monoclinic RuIr3Si8 (space group #12), same cell size and shape as RuCo3Si8
functional: PBE
electronic DOS in a window of about ±0.4 eV centered on the Fermi energy: 0.354 states/eV per atom